Relaxed structures from a DFT study of an ordered monolayer of the alcohol C4H10O (R-OH → RO* + H*, R = butyl, H* on a surface anion) on bare MgO(100)

They can include metastable forms, forms that only their symmetry keeps from distorting, and reference structures, such as a clean host or a free molecule. Many lattices were held, and may come from another functional. Learned potentials proposed many of the starting structures, and made any amorphous part.

A slab (8 C, 20 H, 15 Mg and 17 O atoms), relaxed in rev-vdW-DF2 with the first 10 atoms held:
60
Lattice="-8.8991 5.9328 0 -2.9664 -2.9664 0 0 0 30" pbc="T T F"
O -4.468 -1.491 1
O -1.502 -1.491 1
Mg -5.951 -0.007 1.04
Mg -2.985 -0.007 1.04
Mg -0.018 -0.007 1.04
O -7.435 1.476 1
O -4.468 1.476 1
Mg -8.917 2.96 1.04
Mg -5.951 2.96 1.04
O -7.435 4.442 1
Mg -4.461 -1.498 3.141
O -5.949 -0.007 3.136
O -2.988 -0.004 3.14
Mg -7.44 1.485 3.139
Mg -4.467 1.477 3.131
O -5.945 2.957 3.138
O -0.024 -0.005 3.155
O -8.915 2.956 3.154
Mg -10.395 4.433 3.164
Mg -7.443 4.45 3.165
Mg -5.945 -0.007 5.217
Mg -2.989 -0.007 5.216
Mg -5.949 2.958 5.214
O -4.486 -1.475 5.296
O -1.52 -1.484 5.29
Mg -0.029 -0.003 5.314
O -7.414 1.466 5.288
O -4.465 1.479 5.292
Mg -8.911 2.956 5.313
O -7.423 4.428 5.286
H -7.802 0.903 7.54
H -10.26 3.001 7.585
O -8.879 5.73 7.575
O -9.263 3.126 7.713
H -9.068 4.738 7.677
H -6.527 3.433 7.812
H -1.849 0.586 8.047
H -4.032 1.499 8.188
C -8.585 0.846 8.32
H -5.74 1.075 8.288
H -3.411 -1.359 8.403
C -3.787 -2.396 8.453
C -8.868 2.259 8.803
C -4.893 1.463 8.877
H -7.974 2.705 9.265
C -5.206 2.852 9.434
H -9.668 2.255 9.569
H -4.678 0.738 9.677
H -1.205 -0.986 9.896
C -0.799 0.044 9.883
H -7.288 0.282 9.967
H -6.008 2.782 10.194
H -11.617 2.938 10.229
H -2.622 1.052 10.473
H -4.114 -1.034 10.874
C -1.594 0.922 10.852
H -2.078 -0.658 12.275
C -1.632 0.349 12.267
H -0.617 0.263 12.69
H -2.225 0.983 12.944

A slab (8 C, 20 H, 15 Mg and 17 O atoms), relaxed in rev-vdW-DF2 with the first 10 atoms held:
60
Lattice="-5.9328 2.9664 0 -2.9664 -5.9328 0 0 0 30" pbc="T T F"
O -4.468 -4.457 1
Mg -5.951 -2.973 1.04
Mg -2.985 -2.973 1.04
O -7.435 -1.491 1
O -4.468 -1.491 1
O -1.502 -1.491 1
Mg -5.951 -0.007 1.04
Mg -2.985 -0.007 1.04
Mg -0.018 -0.007 1.04
O -4.468 1.476 1
Mg -4.461 -4.458 3.138
O -5.968 -2.983 3.15
O -2.986 -2.973 3.127
Mg -4.471 -1.476 3.141
O -2.992 0.01 3.145
Mg -4.487 1.474 3.115
Mg -7.439 -1.493 3.156
Mg -1.476 -1.5 3.152
O -5.937 -0.005 3.164
O -0.008 -0.017 3.166
O -4.494 -4.417 5.249
Mg -2.985 -2.965 5.217
Mg -5.895 -2.92 5.226
O -1.498 -1.507 5.229
Mg -2.917 -0.061 5.214
O -7.452 -1.514 5.275
O -4.443 -1.476 5.252
Mg -3.05 -5.863 5.398
Mg -6.042 -0.083 5.423
O -4.371 1.51 5.405
H -4.636 1.204 6.359
O -5.529 0.412 7.369
O -0.257 -0.119 7.463
H -5.984 1.86 7.684
H -2.383 -4.262 8.049
H -3.856 -0.674 8.004
C -4.898 -0.426 8.318
H -5.435 -1.401 8.38
C -2.898 -5.129 8.507
H -4.856 -4.25 8.518
H -8.11 -2.629 9.208
C -4.148 -4.68 9.254
H -6.879 0.977 9.57
H -4.329 1.183 9.624
C -4.862 0.216 9.703
H -1.679 0.364 9.685
H -3.388 -2.763 9.904
C -6.252 0.434 10.299
C -3.852 -3.66 10.354
H -6.736 -0.55 10.437
H -4.258 -0.414 10.384
H -5.86 -2.818 10.479
H -3.099 -4.078 11.048
C -5.098 -3.259 11.143
H -5.783 2.189 11.51
H -5.553 -4.133 11.637
C -6.231 1.187 11.628
H -4.864 -2.514 11.921
H -1.313 -1.646 12.035
H -5.635 0.648 12.383

A slab (8 C, 20 H, 15 Mg and 17 O atoms), relaxed in rev-vdW-DF2 with the first 10 atoms held:
60
Lattice="-8.8991 5.9328 0 -2.9664 -2.9664 0 0 0 30" pbc="T T F"
O -4.468 -1.491 1
O -1.502 -1.491 1
Mg -5.951 -0.007 1.04
Mg -2.985 -0.007 1.04
Mg -0.018 -0.007 1.04
O -7.435 1.476 1
O -4.468 1.476 1
Mg -8.917 2.96 1.04
Mg -5.951 2.96 1.04
O -7.435 4.442 1
O -5.959 0.001 3.144
O -2.99 -0.004 3.145
Mg -7.428 1.471 3.137
O -8.907 2.954 3.141
Mg -7.437 4.45 3.124
O -8.91 5.916 3.147
Mg -4.47 -1.489 3.161
Mg -1.52 -1.475 3.154
Mg -4.453 1.461 3.151
O -5.955 2.964 3.152
Mg -5.945 -0.014 5.24
Mg -5.927 2.938 5.242
Mg -8.909 2.966 5.199
O -10.375 4.414 5.244
O -4.486 -1.48 5.259
Mg -0.078 0.033 5.266
O -7.439 1.482 5.3
O -4.479 1.486 5.309
O -7.406 4.425 5.335
Mg -2.988 -0.004 5.393
H -7.698 4.981 6.731
H -2.446 -1.38 7.476
O -2.728 -0.428 7.515
O -11.054 2.611 7.5
H -7.926 2.796 7.764
H -4.572 -0.916 8.374
H -4.033 0.788 8.493
H -6.572 3.664 8.508
C -3.698 -0.262 8.565
C -7.648 3.433 8.628
H -9.523 4.508 8.575
C -8.443 4.73 8.606
H -7.361 0.689 9.069
H -8.245 5.297 9.536
H -5.997 1.529 9.832
C -3.094 -0.555 9.933
C -7.076 1.33 9.921
C -7.861 2.64 9.916
H -2.781 -1.615 9.961
H -8.94 2.438 10.049
H -2.172 0.043 10.055
H -7.237 0.757 10.848
H -7.556 3.258 10.782
H -5.016 -0.779 10.906
C -4.046 -0.283 11.098
H -4.264 0.799 11.153
H -3.288 -1.845 12.415
C -3.48 -0.76 12.435
H -2.526 -0.258 12.664
H -4.174 -0.557 13.266

A slab (4 C, 10 H, 9 Mg and 10 O atoms), relaxed in rev-vdW-DF2 with the first 6 atoms held:
33
Lattice="-5.9328 2.9664 0 -2.9664 -2.9664 0 0 0 30" pbc="T T F"
O -4.468 -1.491 1
O -1.502 -1.491 1
Mg -5.951 -0.007 1.04
Mg -2.985 -0.007 1.04
Mg -0.018 -0.007 1.04
O -4.468 1.476 1
Mg -4.475 -1.482 3.141
O -2.979 -0.013 3.142
O -0.021 -0.003 3.142
Mg -7.426 1.47 3.136
O -5.954 -0.003 3.154
Mg -4.465 1.476 3.153
Mg -3 0.011 5.236
Mg -0.016 -0.004 5.206
O -4.471 1.484 5.25
O -4.451 -1.506 5.283
O -1.531 -1.459 5.324
Mg -5.907 -0.044 5.349
H -7.01 1.05 6.852
O -6.442 0.439 7.438
H -4.989 1.867 7.939
H -4.272 -1.119 8.058
C -5.751 1.235 8.427
H -3.165 0.198 8.483
C -3.923 -0.494 8.901
H -6.486 1.89 8.927
C -5.092 0.328 9.45
H -2.465 -1.98 9.588
H -5.854 -0.349 9.881
C -3.291 -1.37 9.983
H -4.732 0.962 10.283
H -4.037 -2.057 10.415
H -2.895 -0.755 10.809

A slab (4 C, 10 H, 9 Mg and 10 O atoms), relaxed in rev-vdW-DF2 with the first 6 atoms held:
33
Lattice="-5.9328 2.9664 0 -2.9664 -2.9664 0 0 0 30" pbc="T T F"
O -4.468 -1.491 1
O -1.502 -1.491 1
Mg -5.951 -0.007 1.04
Mg -2.985 -0.007 1.04
Mg -0.018 -0.007 1.04
O -4.468 1.476 1
Mg -1.509 -1.483 3.143
O -5.953 -0.003 3.143
Mg -4.46 1.47 3.137
O -5.944 2.952 3.141
Mg -4.466 -1.491 3.153
O -2.988 -0.003 3.152
O -4.472 -1.485 5.246
Mg -5.947 -0.005 5.212
Mg -0.032 0.007 5.233
Mg -2.948 -0.043 5.347
O -7.419 1.461 5.282
O -4.492 1.506 5.343
H -4.001 1.063 6.956
O -3.438 0.382 7.446
H -3.61 -2.408 7.801
H -5.406 -0.928 8.269
H -1.501 -0.85 8.474
C -2.635 0.973 8.487
C -1.316 0.23 8.615
H -7.524 0.034 9.282
H -3.192 0.91 9.44
C -3.609 -2.491 9.965
H -5.399 1.61 9.998
H -3.449 -1.406 10.105
C -8.214 -0.267 10.086
H -1.324 0.157 10.776
H -7.714 -0.071 11.048

A slab (4 C, 10 H, 9 Mg and 10 O atoms), relaxed in rev-vdW-DF2 with the first 6 atoms held:
33
Lattice="-5.9328 2.9664 0 -2.9664 -2.9664 0 0 0 30" pbc="T T F"
O -4.468 -1.491 1
O -1.502 -1.491 1
Mg -5.951 -0.007 1.04
Mg -2.985 -0.007 1.04
Mg -0.018 -0.007 1.04
O -4.468 1.476 1
Mg -4.473 -1.482 3.138
O -2.98 -0.01 3.144
O -0.024 0 3.142
Mg -7.425 1.469 3.142
O -5.948 -0.011 3.154
Mg -4.469 1.477 3.154
Mg -2.98 -0.004 5.21
O -4.464 1.469 5.25
Mg -5.932 2.945 5.236
O -4.434 -1.516 5.332
O -1.514 -1.473 5.286
Mg -5.991 0.03 5.35
H -4.874 -1.042 6.894
O -5.554 -0.514 7.436
H -4.17 0.962 7.982
H -3.547 -2.164 8.29
C -4.918 0.295 8.446
H -2.391 -0.846 8.521
H -5.716 0.93 8.864
C -3.151 -1.457 9.046
C -4.283 -0.552 9.541
H -7.631 0.059 9.801
H -5.06 -1.168 10.032
C -2.496 -2.249 10.176
H -3.888 0.134 10.315
H -0.27 0.087 10.695
H -2.053 -1.574 10.927

A slab (8 C, 20 H, 21 Mg and 23 O atoms), relaxed in rev-vdW-DF2 with the first 14 atoms held:
72
Lattice="-8.8991 2.9664 0 -2.9664 -5.9328 0 0 0 30" pbc="T T F"
O -4.468 -4.457 1
Mg -8.917 -2.973 1.04
Mg -5.951 -2.973 1.04
Mg -2.985 -2.973 1.04
O -10.401 -1.491 1
O -7.435 -1.491 1
O -4.468 -1.491 1
O -1.502 -1.491 1
Mg -8.917 -0.007 1.04
Mg -5.951 -0.007 1.04
Mg -2.985 -0.007 1.04
Mg -0.018 -0.007 1.04
O -7.435 1.476 1
O -4.468 1.476 1
Mg -4.475 -4.442 3.148
O -8.921 -2.975 3.13
Mg -10.39 -1.497 3.124
Mg -4.492 -1.491 3.116
Mg -1.496 -1.487 3.136
O -8.923 -0.003 3.138
O -0.022 -0.001 3.132
Mg -7.428 1.467 3.143
O -5.936 -2.97 3.167
O -2.99 -2.958 3.15
Mg -7.415 -1.491 3.166
O -5.94 -0.017 3.166
O -2.995 -0.025 3.16
Mg -4.474 1.474 3.159
Mg -8.924 -2.961 5.219
Mg -2.915 -3.029 5.214
O -7.445 -1.489 5.243
Mg -8.909 -0.007 5.247
Mg -2.929 0.042 5.241
Mg -0.013 -0.011 5.229
O -4.438 -4.451 5.259
O -10.389 -1.496 5.272
O -1.502 -1.492 5.291
O -7.464 1.512 5.269
O -4.486 1.457 5.25
Mg -6.057 -3.048 5.426
O -4.367 -1.463 5.405
Mg -6.017 0.077 5.417
H -4.652 -1.758 6.352
O -5.571 -2.548 7.377
H -8.319 -1.118 7.543
O -5.928 -0.077 7.505
H -5.866 -1.093 7.711
H -2.873 0.77 7.734
H -3.831 -3.607 7.849
H -9.285 0.324 7.968
H -6.999 1.581 8.034
C -4.827 -3.339 8.281
H -10.551 -1.799 8.427
C -8.761 -0.559 8.39
C -6.55 0.701 8.529
C -5.535 -4.635 8.66
H -2.626 -1.507 8.952
H -0.761 0.159 8.978
C -9.762 -1.454 9.115
H -6.478 -4.392 9.184
H -4.616 -2.766 9.209
H -5.778 1.069 9.233
C -7.619 -0.079 9.285
H -9.258 -2.343 9.527
C -1.702 0.379 9.518
H -7.146 -0.954 9.774
H -10.252 -0.927 9.949
C -2.4 -0.933 9.866
H -8.011 0.561 10.098
H -4.373 -5.024 10.442
H -3.354 -0.751 10.387
H -1.777 -1.569 10.516

A slab (8 C, 20 H, 21 Mg and 23 O atoms), relaxed in rev-vdW-DF2 with the first 14 atoms held:
72
Lattice="-8.8991 2.9664 0 -2.9664 -5.9328 0 0 0 30" pbc="T T F"
O -4.468 -4.457 1
Mg -8.917 -2.973 1.04
Mg -5.951 -2.973 1.04
Mg -2.985 -2.973 1.04
O -10.401 -1.491 1
O -7.435 -1.491 1
O -4.468 -1.491 1
O -1.502 -1.491 1
Mg -8.917 -0.007 1.04
Mg -5.951 -0.007 1.04
Mg -2.985 -0.007 1.04
Mg -0.018 -0.007 1.04
O -7.435 1.476 1
O -4.468 1.476 1
O -8.921 -2.978 3.128
Mg -10.391 -1.497 3.124
Mg -4.491 -1.492 3.1
Mg -1.497 -1.486 3.139
O -8.924 -0.002 3.135
O -0.023 -0.001 3.129
Mg -7.428 1.466 3.143
Mg -4.477 -4.441 3.153
O -5.932 -2.966 3.168
O -2.993 -2.953 3.155
Mg -7.413 -1.493 3.167
O -5.935 -0.02 3.172
O -3 -0.028 3.169
Mg -4.47 1.475 3.168
Mg -8.922 -2.96 5.216
Mg -2.915 -3.036 5.222
O -7.451 -1.487 5.231
Mg -8.909 -0.009 5.241
Mg -0.012 -0.012 5.225
O -4.433 -4.448 5.254
O -10.389 -1.499 5.268
O -1.503 -1.493 5.29
Mg -2.921 0.049 5.258
O -7.465 1.513 5.265
O -4.485 1.457 5.26
Mg -6.026 0.076 5.426
Mg -6.051 -3.036 5.462
O -4.371 -1.472 5.474
H -4.548 -1.724 6.432
O -5.679 -2.577 7.437
O -5.977 -0.111 7.498
H -8.303 -1.371 7.598
H -5.949 -1.159 7.665
H -3.454 0.756 7.677
H -9.279 0.1 7.818
H -4.65 -5.016 7.915
H -7.129 1.509 7.987
C -5.636 -4.843 8.387
H -10.617 -1.915 8.434
C -8.784 -0.733 8.361
C -6.647 0.655 8.5
C -5.816 -3.344 8.614
H -3.361 -1.599 8.7
H -1.611 -1.425 8.981
H -6.827 -3.184 9.057
C -9.843 -1.532 9.12
H -5.902 1.068 9.208
C -7.697 -0.148 9.263
H -5.085 -3.009 9.383
C -2.606 -1.225 9.413
H -9.388 -2.395 9.634
C -2.789 0.269 9.669
H -7.2 -0.964 9.823
H -10.344 -0.915 9.882
H -8.151 0.518 10.022
H -3.777 0.45 10.131
H -2.699 -1.814 10.339
H -2.036 0.617 10.4

A slab (8 C, 20 H, 21 Mg and 23 O atoms), relaxed in rev-vdW-DF2 with the first 14 atoms held:
72
Lattice="-8.8991 2.9664 0 -2.9664 -5.9328 0 0 0 30" pbc="T T F"
O -4.468 -4.457 1
Mg -8.917 -2.973 1.04
Mg -5.951 -2.973 1.04
Mg -2.985 -2.973 1.04
O -10.401 -1.491 1
O -7.435 -1.491 1
O -4.468 -1.491 1
O -1.502 -1.491 1
Mg -8.917 -0.007 1.04
Mg -5.951 -0.007 1.04
Mg -2.985 -0.007 1.04
Mg -0.018 -0.007 1.04
O -7.435 1.476 1
O -4.468 1.476 1
Mg -4.472 -4.459 3.136
O -5.945 -2.98 3.142
O -2.986 -2.968 3.143
Mg -7.443 -1.497 3.149
Mg -4.47 -1.488 3.137
Mg -1.498 -1.5 3.141
O -5.942 -0.005 3.136
O -0.03 -0.012 3.148
O -8.916 -2.975 3.152
Mg -10.386 -1.494 3.153
O -8.921 0.002 3.152
O -2.979 -0.011 3.154
Mg -7.427 1.48 3.154
Mg -4.478 1.49 3.152
Mg -11.858 -2.957 5.226
Mg -5.955 -2.967 5.24
Mg -3.01 -2.992 5.226
O -10.42 -1.469 5.247
O -7.401 -1.485 5.247
Mg -5.947 -0.002 5.22
Mg -3 0.005 5.248
O -4.473 -4.462 5.299
O -4.462 -1.493 5.287
Mg -8.869 -0.05 5.287
O -7.444 1.47 5.277
O -4.462 1.47 5.313
Mg -8.924 -2.971 5.392
O -1.522 -1.479 5.376
H -1.154 -2.07 6.801
O -9.056 -2.601 7.52
O -9.553 0.304 7.5
H -6.65 -1.288 7.575
H -9.284 -1.653 7.697
H -0.871 0.07 7.759
H -5.686 -2.702 8.02
H -7.866 1.441 7.976
H -7.809 -4.079 8.125
C -6.22 -1.825 8.439
C -8.853 1.184 8.407
H -4.421 -0.597 8.509
C -8.342 -3.236 8.596
C -0.738 -0.507 8.696
H -3.619 -3.634 8.888
H -1.758 -0.773 9.038
C -5.223 -0.94 9.184
H -9.07 -3.655 9.318
C -7.362 -2.326 9.321
H -8.69 0.621 9.343
H -10.861 -2.44 9.44
H -5.724 -0.05 9.6
C -3.018 -5.544 9.73
C -3.68 -4.173 9.848
H -7.91 -1.469 9.758
H -4.753 -1.481 10.022
H -4.746 -4.265 10.116
H -6.955 -2.897 10.179
H -3.189 -3.549 10.614
H -8.945 2.846 10.713
